{"compound": "La2Rh3Au", "space_group": "R-3m", "system": "neutral V_Au center, 24-atom host supercell, chemical potentials taken from the elemental phases", "method": "MACE-MPA-0 (machine-learned potential)", "formation energy [eV]": 2.18}
{"compound": "BaSn2O3", "space_group": "C2", "system": "neutral V_Ba center (4-fold site), 36-atom host supercell, chemical potentials taken from the elemental phases", "method": "DFT (r2SCAN)", "formation energy [eV]": 7.17}
{"compound": "La2Y2O", "space_group": "P4/mmm", "system": "neutral V_O center, 30-atom host supercell, chemical potentials taken from the elemental phases", "method": "DFT (r2SCAN)", "formation energy [eV]": 6.62}
{"compound": "BaSrW2O8", "space_group": "I-4m2", "system": "neutral O vacancy (site 2 of 2), 36-atom cell, from the pure elements", "method": "SCAN+rVV10", "remark": "doubtful: it includes the strain energy of another functional's geometry", "formation energy [eV]": 5.36}
{"compound": "Ti4ZnN2", "space_group": "Cmcm", "system": "neutral V_Ti center (4-fold site), 42-atom host supercell, chemical potentials taken from the elemental phases", "method": "DFT (LDA)", "remark": "doubtful: it includes the strain energy of another functional's geometry", "formation energy [eV]": 5.29}
{"compound": "Pb4SSe3", "space_group": "P21/m", "system": "neutral Se vacancy (site 3 of 3), 32-atom cell, from the pure elements", "method": "DFT (LDA)", "remark": "doubtful: it includes the strain energy of another functional's geometry", "formation energy [eV]": 2.34}
{"compound": "Ge3Si", "space_group": "Cmcm", "system": "neutral Si_Ge center (next to 4 Ge), Ge-rich environment, 32 atoms per supercell", "method": "hybrid DFT (HSE06)", "remark": "doubtful: it includes the strain energy of another functional's geometry", "formation energy [eV]": -0.05}
{"compound": "Mg6Ga5Al", "space_group": "Immm", "system": "neutral V_Ga center (site 1 of 3), 36-atom host supercell, chemical potentials taken from the elemental phases", "method": "DFT (PBEsol)", "formation energy [eV]": 0.82}
{"compound": "H3CuZnO3Cl", "space_group": "P21/m", "system": "neutral V_H center (site 1 of 2), 36-atom host supercell, chemical potentials taken from the elemental phases", "method": "MS1", "remark": "doubtful: it includes the strain energy of another functional's geometry", "formation energy [eV]": 1.92}
{"compound": "RhAl3", "space_group": "P42/mnm", "system": "neutral Al vacancy (8-fold site), 32-atom cell, Rh-rich", "method": "DFT (PBEsol)", "formation energy [eV]": 1.19}
{"compound": "KNa2ScBr6", "space_group": "R3", "system": "neutral V_Br center (next to 1 Sc), 40-atom host supercell, chemical potentials taken from the elemental phases", "method": "rSCAN", "remark": "doubtful: it includes the strain energy of another functional's geometry", "formation energy [eV]": 3.88}
{"compound": "PdNi5Se8", "space_group": "I-4m2", "system": "neutral Ni vacancy (4-fold site), 28-atom cell, from the pure elements", "method": "OFR2", "remark": "doubtful: it includes the strain energy of another functional's geometry", "formation energy [eV]": 0.65}
{"compound": "ZnCr2Te4", "space_group": "Fd-3m", "system": "neutral V_Te center, 28-atom host supercell, chemical potentials taken from the elemental phases", "method": "DFT (PBEsol)", "formation energy [eV]": 2.60}
{"compound": "Y6Ge2Se3S", "space_group": "P-1", "system": "neutral V_Y center (next to 1 Ge, 2 S and 3 Se), 36-atom host supercell, chemical potentials taken from the elemental phases", "method": "vdW-DF-C09", "remark": "doubtful: it includes the strain energy of another functional's geometry", "formation energy [eV]": 2.69}
{"compound": "Rh2NiInC", "space_group": "P4/mmm", "system": "neutral In vacancy, 30-atom cell, from the pure elements", "method": "WC", "remark": "doubtful: it includes the strain energy of another functional's geometry", "formation energy [eV]": 2.06}
{"compound": "SrLaTi2O6", "space_group": "Pmn21", "system": "neutral Sr_La center, 40-atom host supercell, chemical potentials taken from the elemental phases", "method": "r²SCAN+SOC", "remark": "doubtful: it includes the strain energy of another functional's geometry", "formation energy [eV]": 0.25}
{"compound": "Ti4ZnInO2", "space_group": "P-6m2", "system": "neutral Zn_Ti center (site 2 of 2), 32-atom host supercell, chemical potentials taken from the elemental phases", "method": "SevenNet-l3i5 (machine-learned potential)", "formation energy [eV]": 0.78}
{"compound": "InAl2N3", "space_group": "R3", "system": "neutral N vacancy (site 4 of 4), 24-atom cell, from the pure elements", "method": "DFT (PBEsol)", "remark": "doubtful", "formation energy [eV]": 5.52}
{"compound": "D03 Mg3Y", "system": "neutral V_Y center, Y-rich environment, 32 atoms per supercell", "method": "MACE-MPA-0 (machine-learned potential)", "formation energy [eV]": 0.49}
{"compound": "Pd2Te3", "space_group": "R-3m", "system": "neutral Pd-on-Te antisite (3-fold site), 35-atom cell, Pd-rich", "method": "DFT (r2SCAN)", "formation energy [eV]": 0.07}
{"compound": "Sr2AgSn5", "space_group": "I4mm", "system": "neutral V_Sn center (8-fold site), 32-atom host supercell, chemical potentials taken from the elemental phases", "method": "hybrid DFT (HSE06)", "remark": "doubtful: it includes the strain energy of another functional's geometry", "formation energy [eV]": 0.67}
{"compound": "SnGe2SiO8", "space_group": "Cmmm", "system": "neutral V_Ge center, 24-atom host supercell, chemical potentials taken from the elemental phases", "method": "DFT (r2SCAN)", "remark": "doubtful: it includes the strain energy of another functional's geometry", "formation energy [eV]": 11.63}
{"compound": "Rb2NaTlF6", "space_group": "Fm-3m", "system": "neutral Tl-on-Rb antisite, 40-atom cell, from the pure elements", "method": "MACE-MPA-0 (machine-learned potential)", "formation energy [eV]": 2.07}
{"compound": "La9Co2Sn3", "space_group": "P-3m1", "system": "neutral V_La center (13-fold site), 28-atom host supercell, chemical potentials taken from the elemental phases", "method": "r²SCAN+rVV10", "formation energy [eV]": 1.46}
{"compound": "TiIrAl3", "space_group": "Pm-3m", "system": "neutral H_i center, 30-atom host supercell, chemical potentials taken from the elemental phases", "method": "DFT (PBEsol)", "formation energy [eV]": 0.69}
{"compound": "CuI3", "space_group": "P-1", "system": "neutral V_I center (site 1 of 3), Cu-rich environment, 32 atoms per supercell", "method": "DFT (LDA)", "remark": "doubtful: it includes the strain energy of another functional's geometry", "formation energy [eV]": 0.74}
{"compound": "Hf3Co7Ni2", "space_group": "C2/m", "system": "neutral V_Hf center (20-fold site), 36-atom host supercell, chemical potentials taken from the elemental phases", "method": "DFT (r2SCAN)", "formation energy [eV]": 5.07}
{"compound": "Sr2PtZn7", "space_group": "P-4m2", "system": "neutral Pt_Zn center (site 1 of 5), 30-atom host supercell, chemical potentials taken from the elemental phases", "method": "DFT (r2SCAN)", "formation energy [eV]": -1.19}
{"compound": "Ba2In5Al3", "space_group": "P-4m2", "system": "neutral V_Al center (5-fold site), 30-atom host supercell, chemical potentials taken from the elemental phases", "method": "DFT (r2SCAN)", "formation energy [eV]": 0.92}
{"compound": "Hf3Ru2Ir", "space_group": "P4/mmm", "system": "neutral Ru-on-Ir antisite, 24-atom cell, from the pure elements", "method": "AM05", "remark": "doubtful: it includes the strain energy of another functional's geometry", "formation energy [eV]": 0.20}
{"compound": "HfV3C4", "space_group": "R-3m", "system": "neutral Hf_V center (site 1 of 2), 32-atom host supercell, chemical potentials taken from the elemental phases", "method": "SevenNet-0 (machine-learned potential)", "formation energy [eV]": -0.19}
{"compound": "CsRb3Cu2As2", "space_group": "Pm", "system": "neutral Cs-on-Rb antisite (next to 4 As, 2 Cs, 4 Cu and 4 Rb), 32-atom cell, from the pure elements", "method": "hybrid DFT (HSE06)", "remark": "doubtful: it includes the strain energy of another functional's geometry", "formation energy [eV]": -0.01}